Relaxed structures from a DFT study of Cd on Ga's site next to S on N's site in GaN (P63mc)

They can include metastable forms and reference structures, such as a clean host or a free molecule. Learned potentials proposed many of the starting structures, and made any amorphous part.

A periodic cell (CdGa149N149S, charge +1, net moment 1 μB), relaxed in DD-r2SCAN (18.4% exact exchange):
300
Lattice="15.8551 0 0 -7.9275 13.7309 0 0 0 15.4707" pbc="T T T"
Ga -0.001 1.818 0
Ga 3.159 1.849 0.002
Ga 9.521 1.848 0.001
Ga 12.687 1.824 0.001
Ga -1.604 4.514 0.005
Ga 1.609 4.525 0.005
Ga 7.926 4.581 -0.001
Ga 11.093 4.559 0.003
Ga -3.179 7.248 0.03
Ga 3.175 7.32 0.009
Ga 6.344 7.321 0
Ga 9.504 7.316 0.002
Ga -4.846 10.1 0.021
Ga 4.808 10.076 0.004
Ga 7.916 10.078 0.004
Ga -6.349 12.826 -0.001
Ga 6.348 12.82 0
Ga 3.198 12.858 0.001
Ga 0.009 7.034 0.11
Ga 1.813 10.204 0.1
Cd -1.847 10.29 0.162
N 0 1.825 1.944
N 3.168 1.831 1.945
N 6.342 1.833 1.939
N 9.516 1.832 1.943
N 12.686 1.826 1.944
N -1.588 4.566 1.949
N 1.589 4.566 1.949
N 4.756 4.577 1.942
N 7.929 4.578 1.943
N 11.099 4.572 1.944
N 6.344 7.324 1.943
N 9.515 7.323 1.944
N 4.765 10.07 1.947
N 7.93 10.07 1.944
N -6.338 12.813 1.942
N -3.167 12.82 1.942
N -0.004 12.812 1.947
N 3.172 12.818 1.946
N 6.345 12.814 1.943
N -3.169 7.315 1.96
N 0.004 7.281 2
N 3.169 7.323 1.953
N -4.755 10.066 1.952
N 1.611 10.079 1.993
N -1.602 10.059 2.231
Ga 1.586 0.914 2.581
Ga 4.756 0.923 2.581
Ga 7.927 0.922 2.577
Ga 11.1 0.919 2.583
Ga 14.271 0.912 2.581
Ga 0.002 3.651 2.585
Ga 3.178 3.656 2.586
Ga 6.343 3.663 2.577
Ga 9.51 3.661 2.581
Ga 12.68 3.652 2.586
Ga -1.6 6.384 2.623
Ga 1.61 6.383 2.616
Ga 4.763 6.404 2.58
Ga 7.926 6.406 2.58
Ga 11.088 6.396 2.588
Ga 0.015 9.135 2.619
Ga 3.196 9.145 2.611
Ga 6.349 9.152 2.585
Ga 9.505 9.15 2.589
Ga -4.752 11.906 2.585
Ga 1.585 11.922 2.61
Ga 4.761 11.902 2.582
Ga 7.93 11.901 2.581
Ga -3.202 9.128 2.664
Ga -1.587 11.931 2.654
N 1.586 0.914 4.522
N 4.755 0.92 4.523
N 7.929 0.92 4.52
N 11.099 0.916 4.523
N 14.269 0.914 4.523
N 0.001 3.657 4.525
N 3.174 3.66 4.525
N 6.342 3.663 4.52
N 9.511 3.661 4.522
N 12.682 3.657 4.525
N 1.594 6.398 4.546
N 4.76 6.406 4.522
N 7.927 6.407 4.522
N 11.093 6.4 4.527
N 3.181 9.151 4.542
N 6.344 9.152 4.524
N 9.508 9.152 4.527
N -4.756 11.899 4.527
N 1.586 11.904 4.543
N 4.758 11.9 4.523
N 7.927 11.899 4.522
N -1.591 6.4 4.551
N -3.198 9.135 4.588
N 0.02 9.138 4.56
N -1.586 11.923 4.581
Ga 0 1.826 5.159
Ga 3.17 1.831 5.158
Ga 6.342 1.834 5.155
Ga 9.514 1.833 5.157
Ga 12.685 1.827 5.16
Ga -1.586 4.562 5.165
Ga 1.588 4.564 5.165
Ga 4.759 4.576 5.158
Ga 7.926 4.577 5.157
Ga 11.095 4.57 5.161
Ga -3.184 7.305 5.186
Ga 0.005 7.311 5.178
Ga 3.181 7.317 5.167
Ga 6.344 7.322 5.159
Ga 9.509 7.32 5.16
Ga -4.773 10.073 5.179
Ga -1.585 10.065 5.151
Ga 1.595 10.069 5.174
Ga 4.766 10.073 5.163
Ga 7.925 10.07 5.16
Ga -6.345 12.816 5.156
Ga -3.182 12.827 5.174
Ga 0.006 12.832 5.177
Ga 3.178 12.82 5.16
Ga 6.344 12.816 5.158
N -0.001 1.828 7.101
N 3.168 1.832 7.099
N 6.342 1.835 7.097
N 9.514 1.833 7.099
N 12.684 1.829 7.101
N -1.586 4.565 7.103
N 1.585 4.569 7.103
N 4.757 4.578 7.101
N 7.927 4.578 7.1
N 11.097 4.573 7.102
N -3.178 7.312 7.118
N 0.001 7.316 7.118
N 3.177 7.32 7.103
N 6.342 7.323 7.102
N 9.51 7.322 7.102
N -4.769 10.074 7.114
N -1.587 10.069 7.106
N 1.591 10.071 7.115
N 4.762 10.072 7.102
N 7.925 10.07 7.101
N -6.347 12.818 7.098
N -3.181 12.823 7.11
N 0.004 12.826 7.11
N 3.179 12.82 7.099
N 6.342 12.816 7.1
Ga 1.584 0.916 7.733
Ga 4.755 0.925 7.732
Ga 7.927 0.927 7.734
Ga 11.099 0.918 7.734
Ga 14.269 0.914 7.734
Ga 0 3.655 7.737
Ga 3.173 3.66 7.735
Ga 6.342 3.664 7.734
Ga 9.511 3.661 7.734
Ga 12.681 3.657 7.736
Ga -1.591 6.393 7.725
Ga 1.596 6.398 7.726
Ga 4.761 6.405 7.739
Ga 7.925 6.406 7.735
Ga 11.088 6.4 7.738
Ga 3.183 9.15 7.726
Ga -3.18 9.151 7.719
Ga -0.001 9.154 7.728
Ga 6.343 9.153 7.736
Ga 9.504 9.151 7.736
Ga -4.766 11.906 7.734
Ga -1.588 11.91 7.716
Ga 1.592 11.911 7.722
Ga 4.76 11.902 7.735
Ga 7.926 11.901 7.734
N 1.584 0.917 9.677
N 4.755 0.929 9.672
N 7.927 0.928 9.675
N 11.098 0.919 9.677
N 14.269 0.915 9.678
N 0 3.659 9.68
N 3.173 3.663 9.678
N 6.341 3.666 9.678
N 9.511 3.664 9.678
N 12.68 3.658 9.679
N -1.596 6.39 9.662
N 1.6 6.397 9.666
N 4.757 6.408 9.683
N 7.925 6.408 9.68
N 11.089 6.403 9.68
N -3.189 9.148 9.665
N 3.187 9.148 9.666
N -0.001 9.155 9.69
N 6.342 9.153 9.68
N 9.503 9.15 9.678
N -4.765 11.906 9.672
N -1.59 11.921 9.659
N 1.593 11.918 9.659
N 4.757 11.901 9.679
N 7.926 11.901 9.678
Ga -0.001 7.284 10.248
Ga -1.617 10.093 10.244
Ga 1.618 10.091 10.248
Ga -0.001 1.828 10.311
Ga 3.167 1.834 10.307
Ga 6.341 1.837 10.31
Ga 9.513 1.835 10.309
Ga 12.684 1.829 10.309
Ga -1.589 4.565 10.309
Ga 1.587 4.569 10.309
Ga 4.757 4.578 10.312
Ga 7.926 4.578 10.31
Ga 11.095 4.572 10.31
Ga -3.175 7.311 10.286
Ga 3.173 7.322 10.31
Ga 6.342 7.323 10.312
Ga 9.508 7.321 10.311
Ga -4.774 10.076 10.288
Ga 4.763 10.072 10.309
Ga 7.923 10.072 10.309
Ga -6.348 12.82 10.311
Ga -3.184 12.832 10.289
Ga 0.006 12.828 10.288
Ga 3.177 12.823 10.309
Ga 6.342 12.817 10.311
N 3.163 1.838 12.249
N -3.168 7.307 12.236
N -0.005 7.282 12.191
N -4.776 10.08 12.234
N -1.624 10.1 12.201
N 1.617 10.094 12.192
N -3.194 12.837 12.225
N 0.016 12.828 12.228
N -0.002 1.829 12.256
N 6.342 1.836 12.255
N 9.516 1.836 12.253
N 12.686 1.829 12.253
N -1.587 4.567 12.256
N 1.583 4.574 12.254
N 4.755 4.582 12.257
N 7.927 4.58 12.255
N 11.098 4.575 12.256
N 3.163 7.328 12.263
N 6.34 7.324 12.258
N 9.513 7.324 12.258
N 4.758 10.072 12.256
N 7.923 10.073 12.254
N -6.348 12.819 12.256
N 3.176 12.821 12.255
N 6.342 12.816 12.257
Ga 0 9.154 12.541
Ga -3.195 9.145 12.799
Ga -1.593 11.954 12.837
Ga 1.585 0.919 12.887
Ga 4.749 0.931 12.881
Ga 7.93 0.925 12.885
Ga 11.099 0.921 12.884
Ga 14.269 0.915 12.888
Ga 0.001 3.655 12.888
Ga 3.172 3.663 12.885
Ga 6.341 3.667 12.888
Ga 9.51 3.664 12.886
Ga 12.68 3.654 12.885
Ga -1.587 6.393 12.875
Ga 1.584 6.399 12.883
Ga 4.755 6.41 12.891
Ga 7.925 6.408 12.889
Ga 11.095 6.402 12.881
Ga 3.175 9.16 12.882
Ga 6.343 9.154 12.884
Ga 9.503 9.155 12.876
Ga -4.759 11.91 12.876
Ga 1.589 11.912 12.874
Ga 4.759 11.904 12.889
Ga 7.926 11.903 12.888
N -3.417 9.012 14.732
N -1.611 12.164 14.725
N 1.585 0.918 14.833
N 11.103 0.934 14.83
N 14.269 0.914 14.834
N 4.734 0.981 14.824
N 7.942 0.956 14.831
N 0.002 3.648 14.838
N 12.67 3.644 14.831
N 3.183 3.66 14.828
N 6.344 3.677 14.832
N 9.51 3.672 14.832
N -1.607 6.345 14.836
N 1.616 6.346 14.837
N 4.756 6.413 14.837
N 7.926 6.409 14.834
N 11.085 6.391 14.832
S 0.042 9.098 14.776
N 6.359 9.149 14.83
N 9.486 9.146 14.826
N 3.228 9.159 14.837
N -4.755 11.91 14.833
N 1.609 11.947 14.832
N 4.763 11.905 14.838
N 7.929 11.901 14.835
Ga 6.342 1.849 15.463
Ga 4.76 4.581 15.469
Ga -3.2 12.909 15.461
Ga 0.007 12.863 15.468

A periodic cell (CdGa149N149S), relaxed in DD-r2SCAN (18.4% exact exchange):
300
Lattice="15.8551 0 0 -7.9275 13.7309 0 0 0 15.4707" pbc="T T T"
Ga 0 1.819 0.001
Ga 3.16 1.842 0.002
Ga 9.52 1.849 0.001
Ga 12.689 1.828 0.001
Ga -1.61 4.527 0.002
Ga 1.606 4.527 0.005
Ga 11.086 4.561 0.001
Ga 3.171 7.323 0.008
Ga 4.809 10.076 0.005
Ga 7.912 10.072 0.002
Ga 6.352 12.821 0.001
Ga 3.201 12.861 0.002
Ga -0.003 7.048 0.102
Cd -1.886 10.242 0.124
Ga 1.822 10.209 0.102
N 0.001 1.826 1.945
N 3.168 1.831 1.947
N 6.342 1.833 1.941
N 9.518 1.834 1.947
N 12.688 1.828 1.946
N -1.588 4.568 1.949
N 4.755 4.576 1.944
N 7.927 4.577 1.944
N 11.098 4.57 1.947
N 6.342 7.324 1.944
N 9.511 7.322 1.941
N -4.758 10.062 1.943
N 7.926 10.071 1.947
N -6.339 12.813 1.942
N -3.166 12.82 1.943
N 3.177 12.821 1.949
N 6.346 12.816 1.945
N 1.589 4.567 1.95
N -3.173 7.317 1.951
N 0.004 7.285 1.997
N 3.169 7.324 1.954
N 1.62 10.084 1.997
N 4.767 10.071 1.95
N 0.004 12.82 1.951
N -1.589 10.071 2.232
Ga 1.587 0.911 2.578
Ga 4.757 0.918 2.578
Ga 7.929 0.923 2.577
Ga 11.101 0.922 2.583
Ga 14.272 0.914 2.581
Ga 0 3.654 2.582
Ga 3.176 3.655 2.585
Ga 6.343 3.661 2.576
Ga 9.511 3.663 2.581
Ga 12.68 3.656 2.584
Ga -1.607 6.394 2.61
Ga 1.605 6.388 2.612
Ga 4.762 6.404 2.579
Ga 7.928 6.407 2.576
Ga 11.093 6.402 2.577
Ga -3.19 9.137 2.64
Ga 0.013 9.146 2.61
Ga 3.198 9.147 2.612
Ga 6.35 9.152 2.585
Ga 9.511 9.152 2.578
Ga -4.748 11.895 2.571
Ga -1.58 11.925 2.64
Ga 1.587 11.925 2.61
Ga 4.763 11.904 2.582
Ga 7.932 11.9 2.578
N 1.586 0.915 4.522
N 4.755 0.921 4.523
N 7.93 0.924 4.522
N 11.1 0.918 4.525
N 14.27 0.915 4.524
N 0.001 3.658 4.525
N 3.174 3.66 4.526
N 6.342 3.663 4.521
N 9.511 3.662 4.524
N 12.682 3.658 4.525
N -1.59 6.402 4.545
N 1.594 6.398 4.545
N 4.76 6.406 4.523
N 7.926 6.407 4.521
N 11.092 6.401 4.522
N 3.183 9.151 4.545
N 6.344 9.152 4.526
N 9.507 9.152 4.523
N -4.756 11.899 4.521
N 1.588 11.907 4.545
N 4.76 11.901 4.525
N 7.928 11.9 4.522
N -3.195 9.137 4.578
N 0.026 9.139 4.559
N -1.584 11.929 4.578
Ga -1.584 10.068 5.136
Ga 0.001 1.827 5.158
Ga 3.17 1.83 5.157
Ga 6.342 1.834 5.155
Ga 9.514 1.835 5.157
Ga 12.686 1.83 5.16
Ga -1.586 4.567 5.161
Ga 1.587 4.566 5.164
Ga 4.759 4.576 5.158
Ga 7.926 4.577 5.156
Ga 11.095 4.574 5.157
Ga -3.183 7.31 5.175
Ga 0.004 7.314 5.173
Ga 3.18 7.318 5.167
Ga 6.344 7.321 5.158
Ga 9.51 7.322 5.155
Ga -4.77 10.072 5.168
Ga 1.595 10.07 5.173
Ga 4.767 10.073 5.164
Ga 7.927 10.07 5.157
Ga -6.341 12.815 5.152
Ga -3.18 12.825 5.168
Ga 0.005 12.832 5.175
Ga 3.179 12.821 5.161
Ga 6.346 12.816 5.158
N -0.001 1.829 7.101
N 3.168 1.832 7.1
N 6.341 1.835 7.098
N 9.515 1.833 7.1
N 12.685 1.83 7.102
N -1.586 4.566 7.101
N 1.585 4.57 7.103
N 4.756 4.577 7.102
N 7.926 4.578 7.1
N 11.097 4.574 7.1
N -3.178 7.313 7.11
N 0 7.316 7.115
N 3.176 7.32 7.104
N 6.341 7.323 7.102
N 9.509 7.322 7.098
N -4.769 10.074 7.107
N -1.587 10.07 7.097
N 1.592 10.072 7.115
N 4.762 10.073 7.103
N 7.925 10.071 7.1
N -6.347 12.818 7.096
N -3.181 12.823 7.107
N 0.005 12.827 7.11
N 3.18 12.821 7.101
N 6.343 12.816 7.101
Ga 1.585 0.915 7.733
Ga 4.755 0.922 7.733
Ga 7.927 0.925 7.736
Ga 11.099 0.919 7.735
Ga 14.27 0.915 7.735
Ga -0.001 3.657 7.737
Ga 3.172 3.66 7.736
Ga 6.342 3.663 7.736
Ga 9.511 3.662 7.734
Ga 12.681 3.659 7.735
Ga -1.593 6.396 7.724
Ga 1.593 6.4 7.727
Ga 4.76 6.406 7.74
Ga 7.926 6.407 7.736
Ga 11.09 6.403 7.736
Ga -3.179 9.152 7.714
Ga -0.004 9.156 7.726
Ga 3.181 9.151 7.727
Ga 6.344 9.153 7.736
Ga 9.506 9.151 7.733
Ga -4.764 11.904 7.732
Ga -1.588 11.907 7.714
Ga 1.592 11.912 7.724
Ga 4.76 11.903 7.737
Ga 7.928 11.901 7.733
N 1.584 0.916 9.677
N 4.755 0.927 9.673
N 7.926 0.926 9.676
N 11.098 0.92 9.678
N 14.269 0.915 9.679
N -0.001 3.659 9.68
N 3.172 3.662 9.679
N 6.34 3.665 9.679
N 9.51 3.663 9.677
N 12.68 3.659 9.678
N -1.597 6.392 9.659
N 1.598 6.398 9.666
N 4.756 6.408 9.684
N 7.924 6.407 9.679
N 11.088 6.403 9.676
N -3.19 9.148 9.657
N 3.186 9.148 9.666
N 9.502 9.149 9.673
N -0.004 9.156 9.685
N 6.341 9.153 9.679
N -4.765 11.904 9.669
N -1.59 11.919 9.657
N 1.593 11.918 9.659
N 4.758 11.902 9.68
N 7.926 11.901 9.677
Ga 0 1.829 10.313
Ga 3.168 1.832 10.31
Ga 6.34 1.834 10.314
Ga 9.512 1.835 10.312
Ga 12.684 1.83 10.311
Ga -1.59 4.569 10.311
Ga 1.586 4.571 10.311
Ga 4.756 4.577 10.314
Ga 7.926 4.578 10.313
Ga 11.095 4.575 10.312
Ga -3.177 7.316 10.293
Ga -0.004 7.289 10.252
Ga 3.171 7.323 10.313
Ga 6.341 7.323 10.314
Ga 9.509 7.322 10.314
Ga -4.772 10.073 10.295
Ga -1.623 10.09 10.258
Ga 1.613 10.089 10.252
Ga 4.762 10.072 10.311
Ga 7.925 10.071 10.31
Ga -6.345 12.817 10.313
Ga -3.182 12.826 10.295
Ga 0.003 12.824 10.293
Ga 3.176 12.823 10.311
Ga 6.343 12.816 10.313
N -3.172 7.303 12.23
N -0.006 7.284 12.192
N -4.782 10.079 12.227
N -1.63 10.095 12.202
N 1.616 10.094 12.192
N -3.192 12.832 12.227
N 0.016 12.826 12.23
N -0.001 1.829 12.257
N 3.164 1.836 12.251
N 6.341 1.833 12.257
N 9.515 1.835 12.254
N 12.686 1.829 12.254
N -1.587 4.568 12.256
N 1.582 4.574 12.256
N 4.753 4.581 12.259
N 7.925 4.578 12.256
N 11.096 4.573 12.254
N 3.161 7.328 12.264
N 6.337 7.324 12.259
N 9.51 7.322 12.257
N 4.757 10.073 12.256
N 7.919 10.073 12.251
N -6.348 12.819 12.256
N 3.178 12.821 12.256
N 6.343 12.817 12.257
Ga -0.009 9.159 12.557
Ga 1.585 0.915 12.89
Ga 4.75 0.922 12.887
Ga 7.93 0.92 12.892
Ga 11.099 0.922 12.886
Ga 14.269 0.915 12.889
Ga -0.002 3.657 12.891
Ga 3.17 3.661 12.887
Ga 6.341 3.663 12.892
Ga 9.51 3.663 12.891
Ga 12.678 3.657 12.886
Ga -1.595 6.4 12.878
Ga 1.579 6.402 12.886
Ga 4.753 6.41 12.894
Ga 7.925 6.407 12.892
Ga 11.095 6.403 12.892
Ga -3.21 9.138 12.859
Ga 3.173 9.162 12.886
Ga 6.342 9.155 12.887
Ga 9.504 9.156 12.887
Ga -4.757 11.9 12.882
Ga -1.591 11.942 12.859
Ga 1.588 11.912 12.878
Ga 4.76 11.904 12.891
Ga 7.927 11.9 12.89
N -3.407 9.023 14.739
N -1.59 12.17 14.739
N 1.583 0.915 14.836
N 11.107 0.937 14.832
N 14.27 0.915 14.835
N 4.733 0.974 14.828
N 7.949 0.96 14.834
N -0.002 3.65 14.84
N 12.669 3.643 14.832
N 3.18 3.657 14.831
N 6.34 3.672 14.835
N 9.507 3.665 14.833
N 1.613 6.346 14.839
N -1.615 6.351 14.834
N 4.751 6.41 14.839
N 7.918 6.403 14.835
N 11.071 6.366 14.834
S 0.075 9.11 14.784
N 6.35 9.148 14.831
N 9.451 9.145 14.828
N 3.238 9.161 14.839
N -4.757 11.9 14.832
N 4.766 11.907 14.84
N 7.927 11.902 14.836
N 1.619 11.953 14.834
Ga 6.343 1.84 15.462
Ga 4.758 4.578 15.469
Ga 7.925 4.578 15.468
Ga -3.208 7.296 15.468
Ga 6.341 7.321 15.469
Ga 9.505 7.317 15.462
Ga -4.827 10.05 15.456
Ga -6.34 12.814 15.466
Ga -3.19 12.886 15.456
Ga 0.005 12.861 15.468

A periodic cell (CdGa149N149S), relaxed in r2SCAN:
300
Lattice="15.919 0 0 -7.9595 13.7863 0 0 0 15.5531" pbc="T T T"
Ga 0 1.827 0.001
Ga 3.173 1.85 0.003
Ga 12.74 1.835 0.002
Ga 9.559 1.856 0.002
Ga -1.617 4.546 0.003
Ga 1.612 4.546 0.006
Ga 4.777 4.597 -0.001
Ga 7.957 4.596 -0.001
Ga 11.131 4.58 0.002
Ga -3.221 7.326 -0.001
Ga 3.184 7.352 0.009
Ga 6.367 7.351 -0.001
Ga 4.828 10.117 0.006
Ga 7.944 10.113 0.003
Ga 0.005 12.912 -0.001
Ga 3.214 12.913 0.003
Ga 6.377 12.872 0.001
Ga -0.002 7.078 0.102
Ga 1.828 10.249 0.102
Cd -1.896 10.285 0.126
N 6.368 1.84 1.95
N 9.549 7.351 1.95
N 0.001 1.834 1.954
N 3.181 1.838 1.956
N 9.557 1.841 1.956
N 12.739 1.836 1.955
N -1.594 4.587 1.958
N 1.595 4.585 1.96
N 4.774 4.595 1.953
N 7.959 4.595 1.953
N 11.143 4.589 1.956
N -3.186 7.347 1.96
N 0.004 7.315 2.006
N 3.182 7.353 1.963
N 6.367 7.354 1.953
N -4.778 10.103 1.952
N 1.627 10.125 2.006
N 4.786 10.112 1.96
N 7.958 10.112 1.956
N -6.364 12.865 1.952
N -3.179 12.872 1.952
N 0.004 12.871 1.96
N 3.19 12.873 1.958
N 6.372 12.868 1.954
N -1.595 10.112 2.243
Ga 1.594 0.915 2.593
Ga 4.776 0.921 2.593
Ga 7.961 0.926 2.592
Ga 11.146 0.925 2.598
Ga 14.329 0.917 2.596
Ga 0 3.669 2.597
Ga 3.189 3.67 2.599
Ga 6.368 3.676 2.591
Ga 9.549 3.677 2.596
Ga 12.731 3.67 2.598
Ga -1.613 6.419 2.624
Ga 1.611 6.413 2.626
Ga 4.781 6.43 2.594
Ga 7.96 6.433 2.591
Ga 11.137 6.428 2.592
Ga 0.013 9.183 2.624
Ga 3.211 9.184 2.626
Ga 6.376 9.189 2.599
Ga 9.549 9.189 2.593
Ga -4.768 11.943 2.586
Ga 7.964 11.948 2.593
Ga 1.593 11.973 2.624
Ga 4.782 11.952 2.597
Ga -3.203 9.174 2.654
Ga -1.587 11.973 2.654
N 1.592 0.919 4.545
N 4.774 0.925 4.546
N 7.962 0.927 4.546
N 11.145 0.922 4.549
N 14.328 0.919 4.547
N 0.001 3.673 4.548
N 3.186 3.675 4.549
N 6.367 3.678 4.544
N 9.549 3.677 4.547
N 12.733 3.673 4.549
N 4.779 6.431 4.546
N 7.958 6.433 4.544
N 11.137 6.427 4.546
N 6.37 9.189 4.549
N 9.545 9.189 4.546
N -4.775 11.947 4.544
N 4.779 11.949 4.548
N 7.96 11.948 4.545
N -1.596 6.428 4.568
N 1.601 6.424 4.567
N -3.208 9.174 4.601
N 0.026 9.176 4.581
N 3.196 9.188 4.567
N -1.59 11.977 4.601
N 1.594 11.954 4.568
Ga 0.001 1.834 5.186
Ga 3.183 1.838 5.185
Ga 6.367 1.841 5.183
Ga 9.552 1.842 5.186
Ga 12.737 1.837 5.188
Ga -1.593 4.586 5.19
Ga 1.594 4.584 5.192
Ga 4.778 4.594 5.187
Ga 7.958 4.596 5.185
Ga 11.14 4.592 5.186
Ga -3.196 7.34 5.204
Ga 0.004 7.344 5.2
Ga 3.193 7.347 5.195
Ga 6.37 7.351 5.187
Ga 9.549 7.351 5.183
Ga -4.789 10.112 5.197
Ga -1.59 10.109 5.164
Ga 1.601 10.11 5.2
Ga 4.786 10.113 5.192
Ga 7.959 10.11 5.185
Ga -6.367 12.866 5.181
Ga -3.193 12.877 5.197
Ga 0.004 12.884 5.204
Ga 3.192 12.872 5.19
Ga 6.371 12.868 5.186
N -0.001 1.836 7.138
N 3.181 1.84 7.137
N 6.367 1.842 7.135
N 9.553 1.841 7.137
N 12.736 1.837 7.139
N -1.592 4.585 7.137
N 1.592 4.588 7.14
N 4.775 4.596 7.139
N 7.958 4.596 7.137
N 11.142 4.592 7.137
N -3.191 7.342 7.147
N 3.189 7.349 7.141
N 6.367 7.352 7.139
N 9.548 7.351 7.135
N -4.788 10.114 7.144
N -1.593 10.11 7.133
N 4.782 10.113 7.14
N 7.957 10.111 7.137
N -6.372 12.87 7.133
N -3.194 12.875 7.144
N 0.005 12.878 7.147
N 3.192 12.872 7.137
N 6.369 12.868 7.138
N 0 7.346 7.151
N 1.598 10.113 7.151
Ga 1.591 0.918 7.775
Ga 4.774 0.926 7.776
Ga 7.959 0.929 7.778
Ga 11.144 0.923 7.777
Ga 14.328 0.918 7.777
Ga -0.001 3.671 7.779
Ga 3.185 3.674 7.778
Ga 6.367 3.677 7.778
Ga 9.55 3.677 7.777
Ga 12.732 3.674 7.777
Ga -1.599 6.422 7.766
Ga 1.599 6.426 7.769
Ga 4.779 6.431 7.782
Ga 7.958 6.433 7.778
Ga 11.134 6.429 7.778
Ga -3.191 9.189 7.757
Ga -0.004 9.193 7.768
Ga 3.194 9.188 7.769
Ga 6.37 9.19 7.778
Ga 9.545 9.188 7.776
Ga 7.96 11.949 7.775
Ga -4.783 11.952 7.774
Ga -1.595 11.955 7.757
Ga 1.598 11.959 7.766
Ga 4.779 11.951 7.779
N 1.59 0.92 9.727
N 4.774 0.931 9.724
N 7.958 0.93 9.726
N 11.143 0.923 9.729
N 14.327 0.919 9.729
N -0.001 3.674 9.73
N 3.184 3.677 9.729
N 6.366 3.679 9.73
N 9.548 3.678 9.728
N 12.731 3.674 9.729
N -1.604 6.418 9.71
N 1.604 6.424 9.717
N 4.775 6.434 9.734
N 7.956 6.433 9.73
N 11.133 6.429 9.726
N -3.202 9.185 9.707
N -0.003 9.193 9.734
N 3.198 9.185 9.717
N 6.367 9.19 9.729
N 9.54 9.186 9.724
N 4.777 11.95 9.73
N 7.958 11.949 9.727
N -4.784 11.952 9.719
N -1.596 11.967 9.707
N 1.599 11.966 9.71
Ga -3.19 7.345 10.35
Ga -0.004 7.319 10.308
Ga -1.628 10.131 10.314
Ga 1.619 10.13 10.308
Ga 0.003 12.876 10.35
Ga 0 1.836 10.369
Ga 3.181 1.839 10.366
Ga 6.366 1.842 10.37
Ga 9.551 1.842 10.368
Ga 12.735 1.838 10.367
Ga -1.596 4.587 10.367
Ga 1.592 4.589 10.367
Ga 4.775 4.595 10.37
Ga 7.958 4.596 10.369
Ga 11.139 4.594 10.368
Ga 3.184 7.352 10.369
Ga 6.367 7.353 10.37
Ga 9.547 7.352 10.37
Ga -4.791 10.114 10.351
Ga 4.781 10.112 10.367
Ga 7.957 10.111 10.366
Ga -6.371 12.869 10.368
Ga -3.195 12.878 10.351
Ga 3.189 12.875 10.367
Ga 6.369 12.868 10.369
N -0.001 1.837 12.321
N 3.177 1.843 12.315
N 6.367 1.84 12.321
N 9.553 1.842 12.318
N 12.737 1.837 12.318
N -1.594 4.586 12.32
N 1.589 4.593 12.32
N 4.773 4.599 12.323
N 7.957 4.596 12.32
N 11.141 4.591 12.318
N -3.185 7.333 12.294
N -0.006 7.314 12.256
N 3.174 7.358 12.328
N 6.363 7.353 12.323
N 9.549 7.352 12.321
N -4.801 10.119 12.292
N -1.637 10.136 12.267
N 1.622 10.134 12.256
N 4.776 10.114 12.32
N 7.951 10.113 12.315
N -6.373 12.87 12.32
N -3.205 12.884 12.292
N 0.016 12.878 12.294
N 3.19 12.873 12.32
N 6.368 12.869 12.321
Ga -0.009 9.196 12.63
Ga -1.601 6.426 12.948
Ga -3.223 9.175 12.929
Ga -1.598 11.99 12.929
Ga 1.594 11.959 12.948
Ga 1.591 0.919 12.959
Ga 4.769 0.926 12.956
Ga 7.962 0.924 12.962
Ga 11.144 0.926 12.956
Ga 14.327 0.919 12.959
Ga -0.002 3.671 12.96
Ga 3.183 3.675 12.957
Ga 6.366 3.678 12.961
Ga 9.549 3.678 12.96
Ga 12.729 3.672 12.956
Ga 1.586 6.428 12.956
Ga 4.772 6.435 12.964
Ga 7.957 6.433 12.961
Ga 11.14 6.429 12.962
Ga 3.185 9.199 12.956
Ga 6.368 9.192 12.957
Ga 9.542 9.193 12.956
Ga -4.777 11.948 12.951
Ga 7.959 11.948 12.959
Ga 4.779 11.952 12.96
N -3.422 9.058 14.815
N -1.596 12.221 14.815
N 1.59 0.919 14.913
N 11.151 0.941 14.909
N 14.328 0.918 14.913
N 4.752 0.978 14.906
N 7.981 0.964 14.913
N -0.002 3.664 14.917
N 3.193 3.672 14.909
N 6.366 3.687 14.913
N 9.545 3.68 14.911
N 12.72 3.658 14.909
N -1.622 6.378 14.912
N 1.619 6.372 14.917
N 4.77 6.436 14.917
N 7.95 6.429 14.913
N 11.115 6.392 14.913
S 0.073 9.148 14.864
N 3.251 9.197 14.917
N 6.376 9.185 14.909
N 9.489 9.182 14.906
N -4.776 11.948 14.91
N 7.959 11.95 14.913
N 1.625 12.002 14.912
N 4.785 11.955 14.917
Ga 6.369 1.848 15.545
Ga 9.543 7.347 15.545
Ga -4.847 10.09 15.539
Ga -6.366 12.866 15.55
Ga -3.203 12.938 15.539
